Computed values

1. HfNbTi₂O₈ [Pmmm, no. 47], -2% equibiaxial strain in (100): MACE-MPA-0 (machine-learned potential) atomic volume 11 A^3/atom
2. BaSr2Ti3O9 [P-3m1], -0.5% biaxial strain in the (0001) plane: r2SCAN strain perpendicular to the (0001) plane 0.298 %